Computed values

Substitutional copper on the palladium site in W$_{2}$Ir$_{9}$Pd (P4/mmm, No. 123) (1/4 substitution) was studied in BEEF-vdW, where its substitutional energy equals -0.09 eV.
Substitutional niobium on the rhodium site in WRh$_{3}$ (P6$_{3}$/mmc, No. 194) (1/18 substitution) was studied in MS-B86bl (remark: doubtful: it includes the strain energy of another functional's geometry), where its substitutional energy equals 0.47 eV.
Substitutional phosphorus on the carbon site (next to 1 Cr and 5 Mo) in Mo$_{5}$CrC$_{6}$ (Imm2, No. 44) (1/12 substitution) was studied in DFT (r2SCAN), where its substitutional energy equals 0.66 eV.
Within DFT-PBEsol, V substituting for Ti (site 2 of 2) in Ti3SnC (C2/m) (1 in 18) is found to have a substitutional energy of 0.75 eV.